interstitial O near the interface of SiO2 on Si3N4, 1.4 Å into the amorphous Si3N4 from interface 2, bonded to 2 Si at charge +2, bonded to 2 Si at charge -2
functional: TASK
remark: one site in one model; its depth differs with its charge; the same calculation in HSE06 missed its lab check
disproportionation energy U_eff for 2 D^q → D^(q+1) + D^(q−1), q = -1: -0.65 eV

vacant Si site near the interface of SiO2 on 4H-SiC(11-20), 0.7 Å into the 4H-SiC from interface 1, at a site bonded to 3 C + 1 O
functional: r²SCAN
remark: one site in one model; the defect moves or rebonds away from this site; includes a wider rearrangement of the stack; its rebonding leaves an atom further out short of a bond; the same calculation in HSE06 missed its lab check
disproportionation energy U_eff for 2 D^q → D^(q+1) + D^(q−1), q = 0: -0.02 eV
disproportionation energy U_eff for 2 D^q → D^(q+1) + D^(q−1), q = -1: 0.20 eV
disproportionation energy U_eff for 2 D^q → D^(q+1) + D^(q−1), q = -2: 0.14 eV

an In vacancy near the interface of pseudomorphic In0.5Ga0.5As on InP(001), 5.1 Å into the In0.5Ga0.5As from interface 1, at a site bonded to 4 As
functional: TASK
remark: one site in one model; the defect moves or rebonds away from this site; the same calculation in HSE06 missed its lab check
disproportionation energy U_eff for 2 D^q → D^(q+1) + D^(q−1), q = -1: 0.44 eV

O vacancy near the Al2O3/Ga-terminated GaAs(001) interface, 1.3 Å into the amorphous Al2O3 from interface 2, the lower cation-terminated (001) face of GaAs against Al2O3, at a site bonded to 2 Al + 1 Ga
functional: HISS
remark: one site in one model; not converged with the cell's size; a lower structure may be missing; the same calculation in HSE06 missed its lab check
disproportionation energy U_eff for 2 D^q → D^(q+1) + D^(q−1), q = +1: 0.19 eV

N substituting for O near the a-HfO2/a-InGa3Zn2O8 interface, 6.4 Å into the amorphous InGa3Zn2O8 from interface 1, at a site bonded to 2 Ga + 1 In
functional: HISS
remark: one site in one model; the same calculation in HSE06 missed its lab check
disproportionation energy U_eff for 2 D^q → D^(q+1) + D^(q−1), q = 0: 0.32 eV

an Al vacancy near the interface of SiO2 on the polar faces of Al0.25Ga0.75N, 3.9 Å into the Al0.25Ga0.75N from interface 2, the N face, (000-1), of Al0.25Ga0.75N against SiO2, at a site bonded to 4 N
functional: r²SCAN
remark: one site in one model; the defect moves or rebonds away from this site; not converged with the cell's size; the same calculation in HSE06 missed its lab check
disproportionation energy U_eff for 2 D^q → D^(q+1) + D^(q−1), q = +3: 1.18 eV

Si monovacancy in the vicinity of the Si0.75Ge0.25(110)/SiO2 interface with Si0.75Ge0.25 biaxially strained to the Si lattice parameter, 4.7 Å into the Si0.75Ge0.25 from interface 1, at a site bonded to 1 Ge + 3 Si
functional: HISS
remark: one site in one model; the same calculation in HSE06 missed its lab check
disproportionation energy U_eff for 2 D^q → D^(q+1) + D^(q−1), q = -1: 0.35 eV

nitrogen substituting for oxygen in amorphous gallium zinc oxide with Ga:Zn = 2:1, mean over 7 sites with 2 Ga + 1 Zn around the replaced O
functional: HSE06
remark: a learned potential made the glass; not checked against measurements, and a related check on crystals missed; a single hole may be bound too weakly
effective correlation energy U_eff: 0.38 eV

Ga_i near the a-HfO2/a-In3GaZn2O8 interface, 3.5 Å into the amorphous HfO2 from interface 1, bonded to 5 O at charge +3, bonded to 1 Hf + 3 O at charge +1
functional: TASK
remark: one site in one model; not converged with the cell's size; the same calculation in HSE06 missed its lab check
disproportionation energy U_eff for 2 D^q → D^(q+1) + D^(q−1), q = +2: -0.98 eV

N substituting for O near the a-Al2O3/a-InGaZn4O7 interface, 6.4 Å into the amorphous InGaZn4O7 from interface 1, at a site bonded to 1 Ga + 1 In + 2 Zn
functional: r²SCAN
remark: one site in one model; includes a wider rearrangement of the stack; not converged with the cell's size; the same calculation in HSE06 missed its lab check
disproportionation energy U_eff for 2 D^q → D^(q+1) + D^(q−1), q = +3: 0.44 eV
disproportionation energy U_eff for 2 D^q → D^(q+1) + D^(q−1), q = +2: 0.17 eV

Hf on Si's site near the interface of orthorhombic Hf0.5Zr0.5O2(100) on amorphous SiO2, 1.0 Å into the amorphous SiO2 from interface 2, at a site bonded to 5 O
functional: TASK
remark: one site in one model; involves a charge at which the stack's own anions bond to each other; the same calculation in HSE06 missed its lab check
disproportionation energy U_eff for 2 D^q → D^(q+1) + D^(q−1), q = +1: -0.63 eV

O vacancy near the interface between amorphous Al2O3 and monolayer WSe2, Al2O3 on top, 4.3 Å into the amorphous Al2O3 from interface 2, at a site bonded to 3 Al
functional: TASK
remark: one site in one model; includes a wider rearrangement of the stack; the defect moves or rebonds away from this site; not converged with the cell's size; a lower structure may be missing; the same calculation in HSE06 missed its lab check
disproportionation energy U_eff for 2 D^q → D^(q+1) + D^(q−1), q = +1: -1.59 eV

interstitial H near the interface of amorphous SiO2 on β-Ga2O3(-201), 5.2 Å into the β-Ga2O3 from interface 2, bonded to 1 O at charge +1, bonded to 2 Ga at charge -1
functional: HISS
remark: one site in one model; the H stays a proton, with its electrons on the stack's own atoms; the same calculation in HSE06 missed its lab check
disproportionation energy U_eff for 2 D^q → D^(q+1) + D^(q−1), q = 0: -1.79 eV

N on Si's site near the interface of pseudomorphic Si0.75Ge0.25 on Si(001), 3.7 Å into the Si from interface 1, at a site bonded to 4 Si
functional: TASK
remark: one site in one model; the same calculation in HSE06 missed its lab check
disproportionation energy U_eff for 2 D^q → D^(q+1) + D^(q−1), q = 0: 0.63 eV

substitutional N at the O site in amorphous InGaZnO4, at an O site originally bonded to Ga at 1.88 Å, Ga at 1.96 Å, Zn at 2.08 Å, In at 2.28 Å
functional: r²SCAN
remark: a learned potential made the glass; not checked against measurements, and a related check on crystals missed; a single hole may be bound too weakly; one site in one model; includes a lasting rearrangement of the glass
effective correlation energy U_eff: -0.47 eV

near-interface V_Ga, fully strained (pseudomorphic) Al0.25Ga0.75N on GaN(0001), 1.6 Å into the Al0.25Ga0.75N from interface 1, the Ga face, (0001), of GaN against Al0.25Ga0.75N, at a site bonded to 4 N
functional: TASK
remark: one site in one model; the same calculation in HSE06 missed its lab check
disproportionation energy U_eff for 2 D^q → D^(q+1) + D^(q−1), q = -1: 0.37 eV
disproportionation energy U_eff for 2 D^q → D^(q+1) + D^(q−1), q = -2: 0.50 eV